First-principles data

* Sm$_{2}$Rh$_{3}$Ge (R-3m): r2SCAN volume-normalised absorption cross-section of a small spherical particle in water over 400–700 nm 14 μm²/μm³, volume-normalised absorption cross-section of a small spherical particle in water over 700–1350 nm 3.9 μm²/μm³
* RbMgCd3Sb3 (Pmm2): r2SCAN+rVV10 average Bader volume per Rb atom 31.2 Å^3, average Bader volume per Mg atom 7.8 Å^3, average Bader volume per Cd atom 24.4 Å^3, average Bader volume per Sb atom 44.6 Å^3
* LaMo$_{2}$Ge$_{2}$C (P4/mmm): r2SCAN closest Mo–C contact distance 2.13 angstrom, Ge–Ge nearest-neighbor distance 2.51 angstrom, closest La–C contact distance 2.81 angstrom
* Mg$_{2}$Pd$_{8}$Ag (C2/m): r2SCAN volume-normalised absorption cross-section of a small spherical particle in water over 400–700 nm 19 μm²/μm³, volume-normalised absorption cross-section of a small spherical particle in water over 700–1350 nm 4.6 μm²/μm³
* Ti2SnTaO8 (Cmmm): r2SCAN+U average Bader volume per Ti atom 7.5 Å^3, average Bader volume per Sn atom 9.9 Å^3, average Bader volume per Ta atom 8.9 Å^3, average Bader volume per O atom 12.7 Å^3
* Cs2Rb2V2O7 (C2/m): r2SCAN effective mass of electrons along the crystallographic b axis 3.9 m_e, effective mass of electrons at an angle of 8° to the normal of the (100) plane 4.5 m_e, electron effective mass at 8° from the c axis 8.5 m_e
* La$_{2}$NiBi$_{4}$ (P-4m2): r2SCAN+rVV10 heat of formation -0.75 eV/atom
* Nb4BTe5 (C2/m): r2SCAN reflection dip wavelength λ$_{dip}$ 600 nm, dip reflectance 41 %